First-principles data

When a surface Hf atom (bonded to 5 O, and to O of the adsorbate; 1.0 Å below the adsorbate-free surface's top heavy atom) beside intact adsorbed acetone on clean m-HfO2(-111) (surface coverage 0.76 nm⁻²) is calculated with r2SCAN ΔSCF on r2SCAN+rVV10 geometries (remark: its lab check passed, but had no case like this; a bond of the surface opens; less sure for a transition metal in a compound), the Hf 4f7/2 core-level shift with respect to the substrate line is -0.28 eV, the ΔBE_initial(Hf 4f7/2) vs. substrate peak is -0.45 eV and the final-state term of ΔE_B(Hf 4f7/2) relative to the substrate peak is 0.17 eV.